formula, space group, case, functional, remark, net Bader charge of cadmium [e], atomic magnetic moment of cadmium [μB], trace of the relaxation volume tensor [Å^3], d_min(Cd-N) [Å], d_min(Cd-Ta) [Å]
hexagonal tantalum mononitride, P-6m2, "one excess Cd atom, kick-out configuration on an Ta site", r²SCAN, a structure wasn't relaxed in its final electronic state, 0.30, 0, 30.1, 2.14, 2.27